## cesium metaborate in R-3m
r2SCAN+rVV10 results
formation energy: -2.27 eV per atom
measured: CsBO2 (R-3c): formation enthalpy -972 kJ/mol (298 K)

## Ta3Au2C2 in R-3m
DFT-r2SCAN results
formation energy: -0.49 eV per atom

## Be4PTe2I in I-42m
r2SCAN+rVV10 results
net magnetic moment: 0.00 μB per atom

## Ni2Sb in P4/nmm
DFT-r2SCAN results
formation energy: -0.12 eV per atom

## ordered LiSrGa0.5Al0.5N2 in P-1
DD-RSH-CAM with spin-orbit coupling results
computed band gap: 3.82 eV

## La2CuGa3 in P-6m2, (11-24) surface
DFT-r2SCAN results
surface energy: 1.10 J/m²

## HgTa2O6 in Pbcn
DFT-r2SCAN results
density: 9.35 g/cm³
energy above competing phases: 36 meV/atom
cohesive energy: 6.20 eV/atom

## (1 0 0)-oriented Cd16Be3PdS20 surface in I-4
DFT-r2SCAN results
remark: perhaps lowered by a distortion
surface energy: 0.68 J/m²

## MgAs2O6 in P42/mnm, ion: Cu, by: interstitial, directions: 1
a learned potential (on structures that it relaxed and DFT didn't) results
migration barrier for interstitial Cu along the easiest path, by a learned potential: 0.84 eV

## RbBa4O4 in I4/m
DFT-HSE06 results
computed band gap: 0.00 eV

## Ca6GeO8 in Fm-3m
DFT-HSE06 results
formation energy: -2.77 eV per atom

## niobium digermanide in Cmcm
DFT-r2SCAN results
net magnetic moment: 0.00 μB per atom

## CaHf2GeO7 in Cmcm, point defect Cl_i
the study of a defect (r2SCAN, against HSE06's band edges) results
defect's formation energy in mid-gap, under the growth that favours it: 6.01 eV
mid-gap cost of interstitial Cl from its element: 4.81 eV

## NaLiAl3SbTe4 in Pm
r2SCAN+rVV10 results
bulk modulus: 33 GPa

## (1 0 0)-oriented Cu3TaO4 surface in C2/c
r2SCAN+U+rVV10 results
surface energy: 0.69 J/m²

## Bi4MgS7 in C2/m
GLLB-SC results
computed excess of the least direct gap over the band gap in GLLB-SC: 0.00 eV